Simulation summary

Crystal; Space group; System; Method; Remark; Result
WAu5; Cmmm, No. 65; -; r2SCAN; -; density of states N(E) averaged over approximately E_F ± 0.2 eV 0.713 states/eV per atom
wurtzite-stannite Cu2CdGeS4; Pmn21, No. 31; +1.6% uniaxial strain along [001]; r2SCAN; -; m_e* 0.15 m0
Ta4Mo2C3; P3m1; -; r2SCAN; -; "mass per unit volume 13.16 g cm⁻³; average nearest-neighbor distance 2.157 Å; unit cell dimension a 3.098 Å; lattice parameter c 14.45 Å; mean bond length between the Mo site and its 3 nearest neighbours 2.130 Å"
Sr3NiPtO6; R-3c, No. 167; -; GW (G0W0@r2SCAN); -; theoretical E_gap 4.23 eV
hexagonal Ta2N; P-31m, No. 162; -; r2SCAN+SOC; -; density of states N(E) averaged over approximately E_F ± 0.2 eV 0.330 states/eV per atom
TlCrO2Cl2; Pmm2; spins alternating (010) planes; PBE0; -; theoretical E_gap 3.62 eV
PbSn2HgSe4; Imma; Imma order with 62% unlike pairs; SCAN; doubtful; density of states N(E) averaged over approximately E_F ± 0.4 eV 0.262 states/eV per atom
ordered Cd0.4Zn0.6Se; I-4m2, No. 119; +3.6% biaxial strain in the (001) plane, other dimensions held; SevenNet-0 (machine-learned potential); -; "energy relative to the unstrained structure 21.16 meV/atom; average in-plane normal stress (+ tensile, − compressive) 3.377 GPa"